First-principles data

## clean monoclinic HfO$_{2}$(-111) surface, surface Hf atom (bonded to 6 O, and to N of the adsorbate; 0.8 Å below the adsorbate-free surface's top heavy atom; one of 2 alike) beside intact adsorbed ZrCp(NMe2)3, 0.76 nm⁻² coverage
r²SCAN ΔSCF on r²SCAN+rVV10 geometries results
remark: its lab check passed, but had no case like this; its calibration, in a metal, may not carry over; less sure for a transition metal in a compound
Hf 4f7/2 BE (vs. E$_{vac}$ of the adsorbate-free surface, one-point calibration to experiment): 21.34 eV